Calculated properties

Within DFT-PBEsol, the band of the antisymmetric Si-O stretch of O bonded to two Si (one mode per cell) at the reacting site after the step O-H* + SiMe3(NMe2) → O-SiMe3* + HNMe2 on SiO2(101) (α-cristobalite) terminated by 2.4 OH and 2.4 trimethylsilyloxy groups per nm² (slab model with a cell area of 1.6 nm²) (remark: not checked against measurements; one of several forms of this termination; the product may have lower forms) is found to have an infrared intensity (per cell, field normal to the surface) of 160 km/mol.